Calculated properties

substitutional N at the O site in a-InGaZnO with In:Ga:Zn = 1:1:4, charge 0, with N bonded to Ga at 1.90 Å, Ga at 1.91 Å, Zn at 1.92 Å; DFT-r2SCAN (remark: a learned potential made the glass); Bader charge of that N: -1.16 e
polar orthorhombic (Pca21) HfO2, (011) film at -3% biaxial strain, single domain, axis 1 the long one and 3 along the polarization as counted from fluorite; DFT-PBEsol (remark: not checked against measurements); elastic constant C11: 469 GPa; elastic constant C22: 446 GPa; elastic constant C33: 410 GPa; elastic constant C23: 155 GPa; elastic constant C13: 155 GPa; elastic constant C12: 199 GPa
second transition state in the aqueous cleavage of the Si-O bond of SiH2(OH)-OSiH3 (a cluster model of hydrogen silsesquioxane) by H3PO4, 3 further explicit waters, etchant at 1 mol/L, associative path; at this point: Si-O breaks and H transfer; B3LYP-D4/C-PCM; Si-O distance (bond to the leaving group): 1.901 Å; magnitude of the imaginary frequency: 462 cm-1
amorphous Al2O3 with 7.2 OH per 100 Å² of surface, MoO2Cl2 adsorbed on a full inhibitor layer of acetic acid (bound by AcOH + OH* → C2H3O2* + H2O; 5.4 per nm²), less one molecule per cell,, 1.11 nm² cell; optB88-vdW//r²SCAN+rVV10 (remark: not checked against measurements; one patch of a glass that a learned potential made; the reference layer relaxed to a lower form; the slab has a lower form); molecular adsorption energy (negative if bound): -1.13 eV
TiN (100), bare, reaction C2H5O* + H2O → EtOH + OH* at a full inhibitor layer of ethanol (bound by EtOH → C2H5O* + ½ H2; 6.7 per nm²), 1.78 nm² cell; r²SCAN+rVV10 (remark: this method missed its lab check on layers' densities and losses; the reference surface relaxed to a lower form); activation barrier (from the adsorbed state): 0.19 eV; transition-state energy (relative to the separated reactants): -0.88 eV; reaction energy (from the separated reactants to the adsorbed products): -0.89 eV; reaction energy (from the separated reactants to the separated products): 0.51 eV; desorption energy of the gaseous product: 1.40 eV
Ta [Im-3m]; optB88-vdW; change in relaxed volume from rev-vdW-DF2's: 1.0 %
reaction 5 Rh(acac)3(g) + 3 SiHCl3(g) + 21/2 H2(g) → Rh5Si3(s) + 15 CH3CCH(g) + 15 CH2CO(g) + 9 HCl(g) + 15 H2O(g), acac: acetylacetonate; r²SCAN+rVV10//rev-vdW-DF2 (remark: this method missed its lab check, putting depositions too far uphill); electronic reaction energy: 51.63 eV; reaction free energy with each gas at 1 bar (200 °C): 19.07 eV; reaction free energy with each gas at 1 bar (300 °C): 12.79 eV; reaction free energy with each gas at 1 bar (400 °C): 6.59 eV
the reaction SiO* → O* + Si* on Si-terminated tetragonal MoSi2(112) precovered with 14.5 O per nm², 1.24 nm² cell; optB88-vdW//rev-vdW-DF2 (remark: not checked against measurements; the surface itself rearranges; the layer rearranges into a higher form than its reference, and a lower one may exist; the layer has a lower arrangement that the search missed; may include a further rebuilding of the surface); reaction energy (each species adsorbed separately): 1.16 eV